Calculated properties

Task: estimate the ωB97M-V//ωB97X-D3(BJ) result for gaseous Hf(OMe)4(thf) (name: tetramethoxo(tetrahydrofuran)hafnium).
Answer: ΔE_relax (cation, neutral geometry → cation geometry) -1.20 eV

Task: estimate the ωB97M-V//ωB97X-D3(BJ) result for gaseous MnCp(CO)2(CNMe) (name: dicarbonyl(cyclopentadienyl)(methyl isocyanide)manganese).
Answer: ΔE_relax (cation, neutral geometry → cation geometry) -0.37 eV